First-principles data

Q: What does PBEsol ΔSCF on r²SCAN+rVV10 geometries give for a surface Ta atom (bonded to 5 N, and to N of the adsorbate; 0.3 Å below the adsorbate-free surface's top heavy atom) beside intact adsorbed NO on uncovered, distorted (100) face of TaN in its cubic phase (coverage 0.65 per nm²) (remark: its lab check passed, but had no case like this; the thin slab distorts; the surface is metastable, as it has a lower form; the slab is probably too thin, so it may be 0.4 eV off; a bond of the surface opens)?
A: The tantalum 4f7/2 core-electron binding energy shift (ΔCEBE) from the same level in the substrate is 0.01 eV.